1. SrCaMgAsP (Cmc21): r2SCAN+rVV10 EFG V_zz (As) 4.85 ×10²¹ V/m², η of the EFG at As 0.62, As NQCC (absolute value) 36.5 MHz, highest As NQR frequency 19.4 MHz, EFG V_zz (P) 2.17 ×10²¹ V/m², η of the EFG at P 0.07
2. FePd12Ga3 (P4/mmm): DFT-r2SCAN ΔH_f -0.38 eV atom⁻¹
3. Sn4SeS3 (Pm): r2SCAN+rVV10 mean atoms-in-molecules (AIM) charge on Sn 0.98 e, mean atoms-in-molecules (AIM) charge on Se -0.88 e, mean atoms-in-molecules (AIM) charge on S -1.01 e
4. Ce3MnAlS7 (P63): DFT-r2SCAN first-neighbor distance r(Al–S) 2.22 Å, first-neighbor distance r(Mn–S) 2.54 Å, first-neighbor distance r(Ce–S) 2.85 Å